Simulation summary

formula; space group; functional; reflectance at 450 nm [%]; reflectance at 550 nm [%]; reflectance at 633 nm [%]; reflectance at 650 nm [%]
Sc2MgGaN; P4/mmm; DFT-r2SCAN; 47; 46; 43; 43
La2RhAu3Al4; P-4m2; DFT-r2SCAN; 51; 50; 54; 56
Ru2MoGa; Fm-3m; DFT-r2SCAN; 64; 59; 57; 56
Mn3Fe4; I4/mmm; DFT-r2SCAN; 56; 62; 62; 62
Au8Zn2Al3; Cmmm; DFT-r2SCAN; 73; 79; 82; 82
SrPdAgSn2; I-4m2; DFT-r2SCAN; 50; 39; 50; 53
LaZrCu10; Pmmm; DFT-r2SCAN; 49; 55; 58; 59
La4Ag2Au3; C2/m; DFT-r2SCAN; 48; 58; 65; 65